First-principles data

DFT (r2SCAN) gives AuHf₂Zn (P4/mmm) a permittivity at 633 nm (ε1) of -3.0 and a permittivity at 633 nm (ε2) of 12.
r2SCAN+rVV10 shifted to the HSE06 gap predicts that C6H6NO6P (P21) has a refractive index at 589 nm (at 51° from c) of 1.62, a refractive index at 589 nm (at 37° from a) of 1.91 and a refractive index at 589 nm (along b) of 1.92.